At the r2SCAN meta-GGA level, polar orthorhombic (Pca21) Hf<sub>0.5</sub>Zr<sub>0.5</sub>O<sub>2</sub> (biaxially strained (-1%) (001) film, one Hf<sub>16</sub>Zr<sub>16</sub>O<sub>64</sub> special quasi-random supercell, monodomain state, direction 1 the long axis and direction 3 the polar axis, with P measured from fluorite) (remark: not checked against measurements) shows a piezoelectric tensor element e33 of -1.04 C/m², a piezoelectric tensor element e31 of -1.38 C/m², a piezoelectric tensor element e32 of -1.62 C/m², a piezoelectric tensor element e15 of -0.17 C/m² and a piezoelectric tensor element e24 of 0.75 C/m².